* amorphous Si3N4 with 4.3 F and 4.3 NH per nm², F atom (bonded to W; one of 6 alike) of intact adsorbed WF6, coverage 0.86 per nm²: r2SCAN on r2SCAN+rVV10 geometries (remark: one small patch, and a learned potential made the glass; the surface is metastable, as it has a lower form; at best metastable, as a reacted form is lower; less sure, as electrons probably drifted into a level that the hole pulls down) final-state Bader charge of F, including the core-hole charge 0.06 e, increase in the adsorbate's Bader electron population with the core hole (an overestimate of the charge transfer) 0.24
* wurtzite ZnO(10-10) face after fluorination to 11.9 F atoms per nm², F atom (bonded to 2 Zn of the surface) of reacted MoF6 (split into F5MoO (with O from the slab, on Zn) and F (on Zn)), adsorbate coverage of 0.75 per nm²: r2SCAN on r2SCAN+rVV10 geometries (remark: the surface is metastable, as it has a lower form; other products may be lower) ground-state Bader charge of F -0.76 e, final-state Bader charge of F, including the core-hole charge -0.05 e, increase in the adsorbate's Bader electron population with the core hole (an overestimate of the charge transfer) 0.22
* fluorinated monoclinic HfO₂(001) surface with 7.6 bridging F atoms per nm², F atom (in F5Mo; bonded to Mo; F-Mo 1.85 Å) of reacted MoF6 (split into F5Mo (on Hf and O) and F (on Hf)), adsorbate coverage of 0.95 per nm²: r2SCAN on r2SCAN+rVV10 geometries (remark: one of several forms of this termination; the surface is metastable, as it has a lower form; other products may be lower) ground-state Bader charge of F -0.54 e
* baddeleyite (ZrO₂), fluorine–strontium defect pair (Fᵢ–Sr_Zr), charge -3, atom: F with 3 Zr at 2.23 to 2.80 Å, 8 O at 2.39 to 2.85 Å and 1 Sr at 2.49 Å, part of the defect: r²SCAN ground-state Bader charge of F -0.81 e
* CaF2 (space group Fm-3m), Y on Ca's site next to a vacancy of Ca, charge -1: r²SCAN Bader partial charge q on one fluorine atom lying 1.4 Å from the defect center -0.81 e, Bader partial charge q on one fluorine atom lying 1.5 Å from the defect center -0.81 e, average net Bader charge of 4 fluorine atoms at a distance of 3.0 Å from the defect centre -0.84 e, average net Bader charge of 4 fluorine atoms at a distance of 3.2 Å from the defect centre -0.83 e, average net Bader charge of 2 fluorine atoms at a distance of 4.0 Å from the defect centre -0.84 e, Bader partial charge q on one calcium atom lying 4.2 Å from the defect center 1.69 e
* rutile TiO₂, magnesium–fluorine defect pair (MgTi–FO), charge -1, atom: F with 1 Mg at 2.01 Å, 2 Ti at 2.09 to 2.11 Å and 1 O at 2.59 Å, part of the defect: r²SCAN ground-state Bader charge of F -0.80 e